First-principles data

DFT-LDA gives w-Al0.75Sc0.25N with 6.25% Zr and 2.08% compensating vacancies on the cation sublattice ((0001) film at -1% biaxial strain, one quasi-random Al32Sc12Zr3N48 cell) (remark: the same calculation in r2SCAN+rVV10 missed its lab check) an ε_∞,⊥ of 5.43 and an ε_∞,∥ of 5.77.
HSE06 ΔSCF on r2SCAN+rVV10 geometries predicts that a surface Si atom (bonded to 3 Si, and to B of the adsorbate; 0.2 Å below the adsorbate-free surface's top heavy atom) beside reacted B2H6 (rearranged) on bare Si(100), with buckled dimers (p(2×2)) (coverage 0.85 per nm²) (remark: its lab check passed, but had no case like this; other products may be lower) has a Si 2p3/2 core-electron binding energy (CEBE) from the adsorbate-free substrate's vacuum level on a scale anchored to one measured line of 104.15 eV and a Si 2p3/2 CLS relative to the substrate component of -0.14 eV.
r2SCAN+rVV10 predicts that the removal of one surface atom as MoF6(g) on F adsorbed on clean Mo(110), coverage 21.5 nm⁻² (0.84 nm² cell) (remark: not checked against measurements; a rebuilt layer, which a real surface needn't reach; an upper bound) has a removal energy of the most easily removed site found, with surface species providing any ligands of 0.87 eV.
ωB97X-D3(BJ) gives gaseous Ta(CF3)F4 (name: tetrafluoro(trifluoromethyl)tantalum) a Hirshfeld charge on Ta of 0.91 e, a sum of Hirshfeld atomic charges over the CF3 group of -0.11 e, an algebraically smallest Hirshfeld (stockholder) charge on one fluorine atom bound solely to the central tantalum of -0.21 e and a highest net Hirshfeld charge among F atoms bonded only to the central Ta of -0.19 e.
HISS predicts that O vacancy with added F near the amorphous SiO2/amorphous InGaZnO4 interface (1.3 Å into the amorphous InGaZnO4 from interface 1) (remark: one site in one model; a lower structure may be missing; not checked against measurements) has an energy gain on capture of a free F atom (positive if bound), Fermi level at the a-InGaZnO4 valence band maximum of 2.11 eV and an energy released on binding a free F atom, with the Fermi level at mid-gap of amorphous InGaZnO4 of 3.89 eV.
ωB97M-V//r2SCAN+rVV10 gives CF2 on α-cristobalite SiO2(101) with 4.9 F/nm² (coverage 0.61 per nm², intact) (remark: not checked against measurements; at best metastable, as a reacted form is lower in r2SCAN+rVV10) an energy of adsorption, negative when adsorption is favorable of -0.23 eV.
ωB97M-V/SMD//B3LYP-D4 predicts that the first transition state in the aqueous cleavage of the Si-Si bond of SiH(OH)2-SiH3 (a cluster model of silicon) by F⁻ (3 further explicit waters, etchant at 1 mol/L, associative path; at this point: Si-F forms) has a Si-Si WBO (bond to leaving group) of 0.93, an IAO charge on the central Si atom of 1.25 e, a partial charge on the leaving silicon from intrinsic atomic orbital analysis of 0.32 e and a WBI of the forming Si–F bond of 0.18.
harmonic transition-state theory on r2SCAN+rVV10//rev-vdW-DF2 predicts that the reaction Al(N(CH3)2)(CH3)2* → Al(CH3)2* + N(CH3)2* on Al-terminated Al3Ti(110) (remark: the same calculation in rev-vdW-DF2 missed its lab check on barriers; only an estimate, as no saddle converged; further bonds break past the saddle) has a 200 °C forward rate constant, log10(k/s⁻¹) of 5.8, a 300 °C forward rate constant, log10(k/s⁻¹) of 7.2, a 400 °C forward rate constant, log10(k/s⁻¹) of 8.1, a lg(k_rev/s⁻¹) at 300 °C, site-normalised, unit coverages of 6.8 and a log10 of the reactive sticking coefficient at 300 °C of 0.0.
r2SCAN-D4//ωB97X-D3(BJ) predicts that the dissociation of an isolated B(CF3)Cl2 molecule into B(CF3)Cl and Cl⁻ upon capture of a free electron (remark: not checked against measurements) has a thermochemical threshold at 0 K of 1.55 eV.
r2SCAN meta-GGA predicts that V_Ni-V_Si divacancy in trinickel silicide (Ni3Si) in Pm-3m, no. 221 (remark: this method missed its lab check on diffusion in compounds; uses lower magnetic states in which it wasn't relaxed) has an E_m of 0.85 eV, an activation energy for diffusion (formation + migration), stoichiometric crystal at 300 °C of 4.33 eV and a migration energy referenced to the lowest-energy metastable state on the migration path of 0.74 eV.
r2SCAN+rVV10 gives wurtzite Al0.67Sc0.33N with Ga on 16.7% of the cation sites ((0001) film at +3% biaxial strain, one quasi-random Al24Sc16Ga8N48 cell, uniform polarization reversal through the layered hexagonal structure) a volume per cation site (TS) of 21.75 Å^3, a c/a (TS) of 1.315 and a calculated E_gap (at the transition state) of 1.94 eV.
LAK on r2SCAN geometries gives an O atom (of a hydroxyl; neighbours Ga at 1.85 Å (which has 4 O), Ga at 1.94 Å (5 O); H at 1.008 Å; 1.01 Å from the defect) at interstitial H (charge +1; as a hydroxyl; nearest metals Ga at 2.2 Å, Ga at 2.3 Å, Ga at 2.6 Å, Ga at 2.9 Å and Ga at 2.9 Å) in Ga2O3 (amorphous) (remark: such values missed their lab check; a learned potential made the glass; includes a lasting rearrangement of the glass) a C_Q(¹⁷O) of 4.64 MHz and an asymmetry parameter η of the electric field gradient tensor of 0.73.
ωB97M-V//r2SCAN+rVV10 gives the reaction N-H* + SiH(NMe2)3 → N-SiH(NMe2)2* + HNMe2 (first ligand exchange) on beta-Si3N4 (0001) surface, 6.0 NH2/nm² + 6.0 NH/nm² (1.50 nm² cell) (remark: not checked against measurements) an E_ads before reaction (negative = bound) of -0.66 eV, an energy of reaction between isolated reactants and isolated products of -0.55 eV, an E_rxn with the gaseous product still adsorbed, relative to the separated reactants of -0.94 eV and an energy of desorption of the gaseous product of 0.39 eV.
ωB97M-V//ωB97X-D3(BJ) predicts that the gas-phase dissociative ionization e⁻ + Cu(nacnac)(NH3) → Cu(nacnac)⁺ + NH3 + 2 e⁻ (nacnac: N,N'-dimethyl-2,4-pentanediiminato) (remark: not checked against measurements) has a thermochemical threshold at 0 K of 7.38 eV.
PBE0-D3(BJ) on r2SCAN+rVV10 geometries predicts that the reaction Si-O + H2O → Si-OH + H-O of one molecule with one Si-O bond in amorphous SiOCN (hydrogen content 11 at.%, cell composition Si40O40N18C10H14) (at one 1.68 Å bond picked for a low transition state, with the attacked Si bonded to 2 O and 2 C, and the leaving O to 2 Si at an angle of 133° to the bond) (remark: not checked against measurements; the glass is a bond-switching model) has a relative energy ΔE of the reactant complex (free gas + empty glass = 0) of -0.23 eV.
ωB97X-D3(BJ) gives gaseous AsCl2Br (name: bromodichloroarsine) a central atom–ligand distance d(As–Cl) of 2.157 Å, an arsenic–bromine distance of 2.313 Å, a θ_Br-As-Cl of 99 deg and a θ(Cl–As–Cl) of 99 deg.